DFT results

Formula, System, Functional, Remark, Result
amorphous Al2O3 with 7.2 OH per nm², "reaction O-H* + MoCl5 → O-MoCl4* + HCl at a full inhibitor layer of phenylphosphonic acid (bound by PhPO3H2 + OH* → PC6H6O3* + H2O; 3.6 per nm²), less one molecule per cell,, 1.11 nm² cell", optB88-vdW//r2SCAN+rVV10, not checked against measurements; one patch of a glass that a learned potential made; the slab has a lower form, "transition-state energy (relative to the separated reactants) 0.05 eV; activation barrier (from the adsorbed state) 1.25 eV; shift of the transition-state energy by the inhibitor (inhibited less uninhibited surface, each at its best site) 1.28 eV; reaction energy (from the separated reactants to the adsorbed products) -0.12 eV; reaction energy (from the separated reactants to the separated products) -0.63 eV"
pristine C54-TiSi2(001), "reaction Hf(MeCp)2Me(OMe) → Hf(MeCp)2Me* + OMe* (Hf(MeCp)2Me(OMe) = methoxo(methyl)bis(methylcyclopentadienyl)hafnium), lateral cell area: 1.57 nm²", rev-vdW-DF2//r2SCAN+rVV10, r2SCAN+rVV10 missed its lab check on barriers; the saddle may be that of another motion; the slab has a lower form, transition-state energy (relative to the separated reactants) -1.48 eV; largest barrier from a minimum on the path itself 0.73 eV
m-HfO2(-111) with surface chlorine in both bridging (6.9 nm⁻²) and terminal (2.3 nm⁻²) positions, "reaction Mo(PhEt)2 → Mo(PhEt)* + PhEt (Mo(PhEt)2 = bis(ethylbenzene)molybdenum), 1.31 nm² supercell, gas pressure 10 Pa", transition-state theory on rev-vdW-DF2//r2SCAN+rVV10, not checked against measurements; includes the strain of a crowded layer, Arrhenius activation energy of desorption of the gaseous product (250 °C) 0.49 eV; log10 of the rate constant of desorption of the gaseous product in s⁻¹ (250 °C) 12.0
pristine Ru(0001), "reaction [C2H3O2]* + HfCp2Me2 → Me* + [C2H3O2]Hf(C5H5)2Me* (HfCp2Me2 = bis(cyclopentadienyl)dimethylhafnium) at a full inhibitor layer of acetic acid (bound by AcOH → C2H3O2* + ½ H2; 7.6 per nm²), less one molecule per cell,, lateral cell area: 1.57 nm²", optB88-vdW//r2SCAN+rVV10, "not checked against measurements; a product has no bond to the surface, and might desorb", reaction energy (from the separated reactants to the adsorbed products) -1.07 eV
bare Mo(110), "reaction MoO2Cl2 → MoO2Cl2* (between the inhibitors) at a full inhibitor layer of butanethiol (bound by BuSH → C4H9S* + ½ H2; 5.9 per nm²), less one molecule per cell,, 1.54 nm² cell", optB88-vdW//r2SCAN+rVV10, "not checked against measurements; the adsorbed precursor is ionized, so this holds only at about one per cell; the top may be a constrained point on the way into the layer", activation barrier (from the adsorbed state) 0.28 eV
"Cu2O(100) with 5.6 bridging OH per nm² (a model of copper's native oxide), carrying the product of Mo(C6H6)2 → C12H11Mo* + H* (by C-H scission)", "H2 adsorbed, 1.43 nm² cell, gas at 10 Pa", transition-state theory on rev-vdW-DF2//r2SCAN+rVV10, not checked against measurements; the precursor's own reaction is doubtful, "log10 of the equilibrium fractional coverage by the intact molecule, ignoring reactions (250 °C) -7.9"
a-Si3N4 slab terminated by NH2 (4.3 nm⁻²) and NH (4.3 nm⁻²), "reaction N-H* + HfCl4 → N-HfCl3* + HCl at a full inhibitor layer of octylphosphonic acid (bound by OctPO3H2 + NH2* → PC8H18O3* + NH3; 4.3 per nm²), 1.16 nm² supercell, gas pressure 10 Pa", transition-state theory on ωB97M-V//r2SCAN+rVV10, "not checked against measurements; from a constrained structure, not a true saddle; its edge-sharing tetrahedra may be unusually reactive; one patch of a glass that a learned potential made; the final products' energy is unknown; the slab has a lower form; with estimated vibrations", "log10 of the net rate per site in s⁻¹, ignoring competing reactions (150 °C) -38.1; log10 of the net rate per site in s⁻¹, ignoring competing reactions (250 °C) -31.2; log10 of the net rate per site in s⁻¹, ignoring competing reactions (350 °C) -26.4"
bare TiN(100), "reaction EtI → C2H4I* + H* (by C-H scission, with the H going to the surface's N; EtI = iodoethane), 1.16 nm² cell, gas at 10 Pa", transition-state theory on optB88-vdW//r2SCAN+rVV10, "r2SCAN+rVV10 missed its lab check on sticking probabilities; a lower path may exist; the product can fall back, so it assumes a further step that takes 1 s; with estimated vibrations", "log10 of the net rate per site in s⁻¹, ignoring competing reactions (150 °C) -15.6; log10 of the net rate per site in s⁻¹, ignoring competing reactions (250 °C) -15.0; log10 of the net rate per site in s⁻¹, ignoring competing reactions (350 °C) -14.6; log10 of the net rate per site in s⁻¹, ignoring competing reactions (450 °C) -14.3"
"O-precovered W(110) (θ = 0.5 ML, threefold hollows, 2×1 structure)", "MoCl5 adsorbed, lateral cell area: 1.13 nm²", r2SCAN+rVV10, not checked against measurements, molecular adsorption energy (negative if bound) -2.44 eV
"amorphous WO3 with 4.1 OH per nm² (a model of tungsten's native oxide), carrying the product of O-H* + RuCpEt(CO)2 → O-Ru(C5H5)(CO)2* + C2H6", "H2 adsorbed, 1.46 nm² cell", optB88-vdW//r2SCAN+rVV10, not checked against measurements; one patch of a glass that a learned potential made; the precursor's own reaction is doubtful, molecular adsorption energy (negative if bound) -0.12 eV
"Si(100)-(2×1), with one H on each dimer atom, carrying the product of Si-H* + Ru(cymene)(chd) → Si-Ru(cymene)(chd·H)*", "H2 adsorbed, 1.18 nm² cell", rev-vdW-DF2//r2SCAN+rVV10, not checked against measurements; the precursor's own reaction is doubtful, molecular adsorption energy (negative if bound) -0.08 eV
amorphous SiO2 surface with an OH density of 4.1 nm⁻², "reaction O-[C10H23Si]* + Ru(EtCp)2 → O-Ru(EtCp)* + [C10H23Si]EtCp (Ru(EtCp)2 = bis(ethylcyclopentadienyl)ruthenium) at a full inhibitor layer of (dimethylamino)dimethyl(octyl)silane (bound by SiMe2(nOct)(NMe2) + H* → SiC10H23* + C2H7N; 2.8 per nm²), 1.45 nm² supercell, gas pressure 10 Pa", transition-state theory on HSE06-D3(BJ)//r2SCAN+rVV10, "not checked against measurements; a structure isn't fully relaxed; from a constrained structure, not a true saddle; one patch of a glass that a learned potential made; the final products' energy is unknown; the slab has a lower form; with estimated vibrations", "log10 of the net rate per site in s⁻¹, ignoring competing reactions (150 °C) -61.7; log10 of the net rate per site in s⁻¹, ignoring competing reactions (250 °C) -50.6; log10 of the net rate per site in s⁻¹, ignoring competing reactions (350 °C) -43.0"
pristine Cu(111), "reaction [C4H7O2]* + HfCl4 → Cl* + [C4H7O2]HfCl3* at a full inhibitor layer of butanoic acid (bound by nPrCOOH → C4H7O2* + ½ H2; 6.1 per nm²), less one molecule per cell,, 1.48 nm² supercell, gas pressure 10 Pa", transition-state theory on r2SCAN+rVV10, "not checked against measurements; from a constrained structure, not a true saddle; the top may be a constrained point on the way into the layer; with estimated vibrations", log10 of the prefactor of the reaction from the adsorbed state in s⁻¹ (250 °C) 12.1; log10 of the rate constant of the reaction from the adsorbed state in s⁻¹ (250 °C) 5.3
hydroxylated wurtzite ZnO(0001) (5.6 bridging OH/nm²), "reaction Ru(tmm)(CO)3 → Ru(tmm)(CO)2* + CO (Ru(tmm)(CO)3 = tricarbonyl(trimethylenemethane)ruthenium) at a full inhibitor layer of (dimethylamino)trimethylsilane (bound by SiMe3(NMe2) + H* → SiC3H9* + C2H7N; 2.8 per nm²), 1.44 nm² supercell, gas pressure 10 Pa", transition-state theory on optB88-vdW//r2SCAN+rVV10, "not checked against measurements; a structure isn't fully relaxed; from a constrained structure, not a true saddle; the polar slab has an unscreened field; with estimated vibrations", log10 of the rate constant of the reaction from the adsorbed state in s⁻¹ (250 °C) -20.3
bare c-TaN(100) (distorted), "reaction RuCpEt(CO)2 → C9H9O2Ru* + H* (by C-H scission, on the surface's metal atoms; RuCpEt(CO)2 = dicarbonyl(cyclopentadienyl)(ethyl)ruthenium), 1.54 nm² supercell, gas pressure 10 Pa", transition-state theory on rev-vdW-DF2//r2SCAN+rVV10, this method missed its lab check on sticking probabilities; a structure isn't fully relaxed; its electronic state is in doubt; the ideal slab's distortion is peculiar to this cell; with estimated vibrations, log10 of the rate constant of the reaction from the adsorbed state in s⁻¹ (250 °C) 0.7
pristine Co(0001), "reaction CoCp2 → C10H9Co* + H* (by C-H scission; CoCp2 = bis(cyclopentadienyl)cobalt) at a full inhibitor layer of acetic acid (bound by AcOH → C2H3O2* + ½ H2; 6.8 per nm²), lateral cell area: 1.47 nm²", optB88-vdW//r2SCAN+rVV10, "not checked against measurements; the inhibitors move aside, over an unknown barrier", reaction energy (from the separated reactants to the adsorbed products) 1.64 eV
pristine Pt(111), "reaction MoO2(acac)2 → MoO(acac)2* + O* (MoO2(acac)2 = bis(acetylacetonato)dioxomolybdenum), lateral cell area: 1.67 nm²", r2SCAN+rVV10, not checked against measurements, reaction energy (from the separated reactants to the adsorbed products) -1.93 eV
OH-covered wurtzite CoO(0001) (5.7 bridging OH/nm²) as a model for the native oxide on Co, "reaction [C4H9O3P]* + MoO2Cl2 → Cl* + [C4H9O3P]MoO2Cl* at a full inhibitor layer of butylphosphonic acid (bound by BuPO3H2 → PC4H10O3* + H*; 2.8 per nm²), less one molecule per cell,, 1.40 nm² supercell, gas pressure 10 Pa", transition-state theory on HSE06-D3(BJ)//r2SCAN+rVV10, "not checked against measurements; other bonds change too; the product can fall back, so it assumes a further step that takes 1 s; with estimated vibrations", "log10 of the net rate per site in s⁻¹, ignoring competing reactions (250 °C) -0.5; log10 of the net rate per site in s⁻¹, ignoring competing reactions (400 °C) -0.3; log10 of the net rate per site in s⁻¹, ignoring competing reactions (550 °C) -1.1"
pristine Rh(111), "HfCl4 adsorbed on a full inhibitor layer of aniline (bound by aniline → C6H6N* + ½ H2; 3.0 per nm²), lateral cell area: 0.99 nm²", optB88-vdW//r2SCAN+rVV10, not checked against measurements; its electronic state is in doubt; r2SCAN+rVV10's magnetism here may be an artefact, molecular adsorption energy (negative if bound) -1.24 eV
"amorphous MoO3 with 4.1 OH·nm⁻² representing the native oxide on molybdenum, following the surface reaction O-H* + MoO2Br2 → O-MoO2Br* + HBr", "reaction MoO2Br* + H2 → (MoO2Br·H2)* (with its H-H bond parted), lateral cell area: 1.46 nm²", optB88-vdW//r2SCAN+rVV10, not checked against measurements; one patch of a glass that a learned potential made; the path was followed in a higher electronic state; the precursor's own reaction is doubtful, reaction energy (from the separated reactants to the adsorbed products) -0.54 eV
"disordered RuO2/Ru(0001) with 3.8 OH nm⁻², a stand-in for ruthenium's native oxide", "MoCl5 adsorbed on a full inhibitor layer of aniline (bound by aniline + OH* → C6H6N* + H2O; 3.8 per nm²), less one molecule per cell,, lateral cell area: 1.57 nm²", transition-state theory on rev-vdW-DF2//r2SCAN+rVV10, not checked against measurements; its electronic state is in doubt; one patch of a glass that a learned potential made; with estimated vibrations, Arrhenius activation energy of molecular desorption (400 °C) 1.05 eV; log10 of the rate constant of molecular desorption in s⁻¹ (250 °C) 8.9; log10 of the rate constant of molecular desorption in s⁻¹ (400 °C) 11.1; log10 of the rate constant of molecular desorption in s⁻¹ (550 °C) 12.6
hydroxylated rutile SnO2(110) carrying 4.7 terminal OH per nm² and 4.7 bridging OH per nm², "reaction O-H* + MoOCl4 → O-MoCl4(OH)*, lateral cell area: 1.29 nm²", rev-vdW-DF2//r2SCAN+rVV10, "r2SCAN+rVV10 missed its lab check on barriers; a lower, reacted state exists; includes a surface proton's move; other bonds change too; sensitive to the slab's thickness; the saddle may be that of another motion", activation barrier (from the adsorbed state) 0.77 eV